Calculated properties

| compound | symmetry | case | method | donor energy level below the bottom of the conduction band [eV] | depth of the defect's deepest level from the nearer band edge [eV] | acceptor level above the VBM [eV] | defect formation energy of interstitial hydrogen in the +1 charge state for E_F at the top of the valence band [eV] |
|---|---|---|---|---|---|---|---|
| Cu₃PSe₂S₂ | C2 | interstitial H | r²SCAN, against HSE06's band edges | 0.78 | 0.69 | 0.69 | 1.09 |